DFT results

Crystal & Symmetry & Method & G [GPa] & Young's modulus [GPa] \\
\hline
In$_2$Cd$_3$Se$_6$ & R3, No. 146 & r²SCAN & 14 & 37 \\